The band of the bend of OH bonded to Si (mixed with the Si-O stretch of OH bonded to Si; motion of the slab's own bonds; the higher in wavenumber of 2 such; one mode per cell) at the reacting site before the step O-H* + O-Hf(NEtMe)3* → (O)2Hf(NEtMe)2* + HNEtMe (earlier: Hf(NEtMe)4 binds at O-H and loses NEtMe as HNEtMe) on amorphous SiO2 with 4.1 OH per nm² (1.5 nm² cell) was studied in r²SCAN+rVV10 (remark: one small patch, and a learned potential made the glass), where its relative weight of the specified vibration in the band equals 54 %.